When Sn on the Si site in titanium disilicide (TiSi2) in P3212 (1 out of 18) is calculated with hybrid DFT (HSE06), the substitution energy E_sub is 1.36 eV.
When Co on the Cu site in intermetallic Pt3Cu2Al10 in I4/mmm (1 out of 4) is calculated with MACE-MPA-0 (machine-learned potential), the substitution energy E_sub is -0.51 eV.
When Cd on the Al site (3-fold site) in D011 nickel trialuminide (1 out of 24) is calculated with PET-MAD-S 1.6 (machine-learned potential), the substitution energy E_sub is 0.95 eV.
When Cd on the Ag site in intermetallic Sr2AgGa3Al4 in P-4m2 (1 out of 4) is calculated with DFT-PBEsol, the substitution energy E_sub is 0.25 eV.